DFT results

Q: What does PBEsol give for BrHIn(010) surface in C2/m (d_slab = 13.1 Å)?
A: The distance between the top and bottom atomic planes of the slab is 10.73 Å and the closest atom–atom distance is 0.762 Å.

Task: estimate the PBEsol result for Po₃Ra₂Sr(101̄0) surface in P3̄m1 (d_slab = 13.1 Å) (remark: doubtful: the cell's symmetry or starting geometry may have kept it from a lower structure).
Answer: distance between the top and bottom atomic planes of the slab 11.44 Å

Task: estimate the HSE06 result for H₆IrLiRb₂(112̄0) surface in P3̄m1 (d_slab = 5.9 Å).
Answer: distance between the top and bottom atomic planes of the slab 4.646 Å and closest atom–atom distance 1.653 Å

Q: What does r2SCAN give for the (11-20) surface of CoPtNiSi3 in R3m (7.4 Å film) (remark: doubtful: the cells may differ in a second way, such as a distortion that only some of them made, so their differences needn't come from the stated change)?
A: The distance between the top and bottom atomic planes of the slab is 6.306 Å.

Task: estimate the HSE06 result for F₂HLi(101̄0) surface in R3̄m (d_slab = 4.3 Å).
Answer: distance between the top and bottom atomic planes of the slab 3.653 Å and closest atom–atom distance 0.968 Å

Q: What does HSE06 give for CuF₆MgNa(112̄0) surface in P312 (d_slab = 5.1 Å)?
A: The distance between the top and bottom atomic planes of the slab is 4.563 Å.

Task: estimate the HSE06 result for the (11-20) surface of CaCdPH in P63mc (4.2 Å film).
Answer: distance between the top and bottom atomic planes of the slab 2.509 Å and closest atom–atom distance 1.842 Å

Task: estimate the HSE06 result for CdFHO(010) surface in Pmn2₁ (d_slab = 11.0 Å).
Answer: distance between the top and bottom atomic planes of the slab 9.656 Å and closest atom–atom distance 0.972 Å

Q: What does HSE06 give for HLaO(110) surface in F4̄3m (d_slab = 11.9 Å)?
A: The distance between the top and bottom atomic planes of the slab is 10.52 Å and the closest atom–atom distance is 2.294 Å.

Task: estimate the HSE06 result for HKO₃Se(001) surface in P1̄ (d_slab = 11.7 Å).
Answer: distance between the top and bottom atomic planes of the slab 9.958 Å and closest atom–atom distance 0.993 Å

Task: estimate the PBEsol result for Al₂H₂Sr(112̄0) surface in P3̄m1 (d_slab = 13.5 Å).
Answer: distance between the top and bottom atomic planes of the slab 11.32 Å and closest atom–atom distance 1.719 Å

Task: estimate the HSE06 result for AsCsH₂(010) surface in Cm (d_slab = 5.9 Å).
Answer: distance between the top and bottom atomic planes of the slab 4.713 Å and closest atom–atom distance 1.520 Å

Q: What does r2SCAN give for the (010) surface of Cs2PbSbH in P21/m (7.0 Å film)?
A: The distance between the top and bottom atomic planes of the slab is 5.323 Å and the closest atom–atom distance is 1.913 Å.

Q: What does HSE06 give for CoH₆LiNa₂(112̄0) surface in P3̄m1 (d_slab = 10.0 Å)?
A: The distance between the top and bottom atomic planes of the slab is 9.486 Å and the closest atom–atom distance is 1.537 Å.

Task: estimate the HSE06 result for CsH₅K₄(010) surface in C2/m (d_slab = 8.1 Å).
Answer: distance between the top and bottom atomic planes of the slab 6.712 Å and closest atom–atom distance 2.614 Å

Task: estimate the HSE06 result for the (010) surface of YHOS in P21/m (9.7 Å film).
Answer: distance between the top and bottom atomic planes of the slab 9.381 Å and closest atom–atom distance 0.959 Å